DFT results

* BiAs3 [R-3m, rhombohedral]: WC calculated band gap 0.00 eV